{"formula": "α-cristobalite SiO2(101) surface with 4.9 single silanol groups/nm²", "case": "reaction Zr-O-H* + LaCp3 → Zr-O-La(C5H5)2* + CpH (next cycle's ligand exchange; following O-H* + ZrCl4 → O-ZrCl3* + HCl and then O-ZrCl3* + H2O → O-ZrCl2(OH)* + HCl and then O-ZrCl2(OH)* + H2O → O-ZrCl(OH)2* + HCl and then O-ZrCl(OH)2* + H2O → O-Zr(OH)3* + HCl; the grafted Zr is bonded to one O and one OH of the surface), 1.63 nm² cell", "xc": "HSE06-D3(BJ)//r2SCAN+rVV10", "remark": "not checked against measurements", "adsorption energy before reaction (negative if bound) [eV]": -1.54, "reaction energy (from the separated reactants to the separated products) [eV]": -0.67, "reaction energy (from the separated reactants to the separated products, at the best site found) [eV]": -0.94, "reaction energy (from the separated reactants to the adsorbed products, before desorption) [eV]": -1.41, "desorption energy of the gaseous product [eV]": 0.74}
{"formula": "Si(111)-2×2 with adatoms plus rest atoms, clean", "case": "surface Si atom (bonded to 3 Si, and to Br of the adsorbate; 0.2 Å above the adsorbate-free surface's top heavy atom) beside reacted HBr (split into Br (on Si) and H (on Si)), coverage 0.65 per nm²", "xc": "HSE06 ΔSCF on r2SCAN+rVV10 geometries", "remark": "its lab check passed, but had no case like this; the real surface's full reconstruction is left out; other products may be lower", "core-level Si 2p3/2 binding energy (from the vacuum level of the adsorbate-free surface, calibrated to one measured line) [eV]": 105.07, "core-level Si 2p3/2 binding-energy shift (relative to the substrate's own line) [eV]": 0.97}
{"formula": "a-In-Zn-O (cation ratio In:Zn = 5:1)", "case": "O atom (bonded to 2 In and 1 Zn; 3.66 Å from the defect) at interstitial H (charge -1; as H on metal; nearest metals In at 1.9 Å, In at 1.9 Å, In at 3.1 Å, In at 3.3 Å and Zn at 3.4 Å)", "xc": "DFT-r2SCAN", "remark": "such values missed their lab check; a learned potential made the glass; usually not the lowest form at this charge", "quadrupole coupling C_Q of ¹⁷O [MHz]": 4.77, "field-gradient asymmetry η": 0.15}
{"formula": "silicon dangling bond back-bonded to three oxygen atoms near the interface of SiO2 with Si0.75Ge0.25(001) coherently strained to Si", "case": "3.6 Å into the amorphous SiO2 from interface 2, total charge 0, reaction: Si• + HCl → Si-Cl + H", "xc": "DFT-r2SCAN", "remark": "one path at one site in one model; an end point may not be fully relaxed; not checked against measurements", "reaction energy from separated reactants to separated products [eV]": -0.43}
{"formula": "free-standing (011) slab of monoclinic (P21/c) Hf0.5Zr0.5O2 with 8 cation layers", "case": "Hf and Zr in alternate planes, with 3 NH3 taken up on each face per 38 Å² cell", "xc": "r2SCAN+rVV10", "remark": "not checked against measurements; sensitive to the arrangement of H", "mean bond length in cation layer 7 (counted from the face with the higher vacuum level) [Å]": 2.130, "mean bond length in cation layer 8 (counted from the face with the higher vacuum level) [Å]": 2.150}
{"formula": "a-Ga-Zn-O (cation ratio Ga:Zn = 5:1)", "case": "Ga atom (neighbours O at 1.81, 1.85 and 1.85 Å; H at 1.62 Å; nearest metal Ga at 3.09 Å; 1.62 Å from the defect) at an O vacancy holding two H (charge 0; as two H on metals; the missing O was bonded to 3 Ga; nearest metals Ga at 1.8 Å, Ga at 2.1 Å, Ga at 2.2 Å, Ga at 3.1 Å and Zn at 3.4 Å)", "xc": "HSE06 on r2SCAN geometries", "remark": "such values missed their lab check; a learned potential made the glass", "quadrupole coupling C_Q of ⁷¹Ga [MHz]": -10.3, "field-gradient asymmetry η": 0.74}
{"formula": "hafnon (hafnium orthosilicate)", "case": "interstitial H adjacent to a Si antisite on the Hf site, charge +2, spin 1/2, about C1 symmetry, nucleus: Si with 5 O at 1.68 to 1.92 Å and 1 Si at 2.51 Å, part of the defect, 3.18 Å from the atom with the most spin", "xc": "DFT-HSE06", "net spin on the atom (in its Voronoi cell) [electrons]": -0.002}
{"formula": "the reaction COOH* → CO2* + H* on Hf/N-terminated HfN(100)", "xc": "r2SCAN+rVV10//rev-vdW-DF2", "remark": "not checked against measurements", "reaction energy (each species adsorbed separately) [eV]": -0.89}